First-principles data

1. boron nitride (space group F-43m, #216), C_B–C_B pair, charge -1, spin 1/2, about C1 symmetry, nucleus: B with 4 N at 1.55 to 1.59 Å, 2.61 Å from the atom with the most spin: DFT-HSE06 (remark: this charge is never the stable one; in a test radical the isotropic part was over 25% off the all-electron value) smallest-magnitude principal value of the ¹¹B hyperfine tensor 22.9 MHz, intermediate-magnitude principal value of A(¹¹B) 23.5 MHz, largest-magnitude principal value of A(¹¹B) 31.2 MHz, part of the ¹¹B hyperfine constant a_iso due to core-electron spin polarization -2.28 MHz